DFT results

Task: estimate the HSE result for rock-salt MgSe (Fm-3m) (carriers: both).
Answer: least vertical distance from the holes' band to the next, near its edge, in HSE06 0.00 eV